Calculated properties

Q: What does r2SCAN give for orthorhombic MgAlCrS4 (#62)?
A: The density ρ is 2.86 g/cm³, the ΔE vs. competing phases is -9 meV/atom and the atomisation energy per atom is 4.28 eV/atom.